{"compound": "GaAl2P2As", "space_group": "I-4m2", "method": "DFT-r2SCAN", "hole mass (harmonic mean over directions) [m_e]": 0.283}